Calculated properties

Formula & System & Method & Remark & Result \\
\hline
Si cluster model Si(SiH$_3$)F$_2$-H undergoing Si-H oxidation by H$_2$O$_2$ in water & 3 additional explicit water molecules, 1 M etchant, stepwise oxidation & ωB97M-V/SMD//B3LYP-D4 & this method missed its lab check; probably too high, as this functional overestimates saddles with a long O-O bond & Gibbs energy of the second transition state relative to the separated reactants (H-O forms, Si-H breaks, O-O breaks and H transfer, 25 °C) 97.2 kJ/mol \\
Si–O bond cleavage in SiH$_2$(OSiH$_3$)–OSiH$_3$ (hydrogen silsesquioxane cluster model) by HF with H$_3$O⁺ in aqueous solution & extra explicit H2O: 3, etchant: 1 mol/L, preassociated, mechanism: associative & ωB97M-V/C-PCM//B3LYP-D4 & this method missed its lab check; in ωB97M-V/SMD it lies below a neighboring minimum, so is no barrier from that side & Gibbs energy of the second transition state relative to the separated reactants (2 H transfers, 25 °C) 66.5 kJ/mol \\
wet-etch reaction in which aqueous F⁻ breaks the Si-H bond of a Si(GeH$_3$)(SiH$_3$)(OH)-H cluster modeling SiGe & 1 M etchant, 3 more waters treated explicitly, associative channel & LC-ωPBE-D3(BJ)/SMD//B3LYP-D4 & this method missed its lab check; no saddle was found, so a constrained structure stands in for it & Gibbs energy of the second transition state relative to the separated reactants (Si-H breaks, 25 °C) 95.0 kJ/mol \\
hydrolytic cleavage of the Si-C bond in aqueous Si(CH$_3$)$_3$-CH$_3$ (a cluster representing a low-k OSG dielectric) & 3 further explicit waters, in pure water, dissociative path & ωB97M-V/SMD//B3LYP-D4 & this method missed its lab check; no saddle was found, so a constrained structure stands in for it & Gibbs energy of the second transition state relative to the separated reactants (Si-O forms and H transfer, 25 °C) 208.9 kJ/mol \\